the gas-phase dissociative ionization e⁻ + InH3(OMe2) → InH3 + Me2O⁺ + 2 e⁻ | r2SCAN-D4//ωB97X-D3(BJ) (remark: not checked against measurements) | thermochemical threshold energy at 0 K: 10.06 eV
the gas-phase dissociative ionization e⁻ + In(OH2) → In + H2O⁺ + 2 e⁻ | ωB97M-V//ωB97X-D3(BJ) (remark: not checked against measurements) | thermochemical threshold energy at 0 K: 12.59 eV
gas-phase dissociative ionization e⁻ + Ru(chd) → Ru⁺ + chd + 2 e⁻, chd: 1,3-cyclohexadiene | B2GP-PLYP-D3(BJ)//ωB97X-D3(BJ) (remark: not checked against measurements; an atom's spin-orbit lowering may be too small) | thermochemical threshold energy at 0 K: 9.78 eV
SnCl$_{3}$⁻ formation by electron attachment to gas-phase SnCl$_{4}$ with loss of a neutral chlorine atom | CCSD(T)//ωB97X-D3(BJ) (remark: not checked against measurements) | thermochemical threshold energy at 0 K: -0.54 eV
gas-phase dissociative ionization e⁻ + c-C4H2F4 → C4H2F3 (SMILES F[C]1C=CC1(F)F) + F⁺ + 2 e⁻, parent molecule: 3,3,4,4-tetrafluorocyclobutene | B2GP-PLYP-D3(BJ)//ωB97X-D3(BJ) (remark: this method's mean absolute error is over its lab check's limit) | thermochemical threshold energy at 0 K: 22.22 eV
the gas-phase ion-pair formation e⁻ + SnF4(NCMe) → SnF4⁻ + MeCN⁺ + e⁻, NCMe: acetonitrile | B2GP-PLYP-D3(BJ)//ωB97X-D3(BJ) (remark: not checked against measurements) | thermochemical threshold energy at 0 K: 10.39 eV
the gas-phase dissociative ionization e⁻ + GaCl(OEt) → GaCl + OEt⁺ (rearranged) + 2 e⁻ | B2GP-PLYP-D3(BJ)//ωB97X-D3(BJ) (remark: not checked against measurements) | thermochemical threshold energy at 0 K: 7.83 eV
SeBr + Br⁻ channel of DEA to gaseous SeBr$_{2}$ | B2GP-PLYP-D3(BJ)//ωB97X-D3(BJ) (remark: not checked against measurements) | thermochemical threshold energy at 0 K: -1.28 eV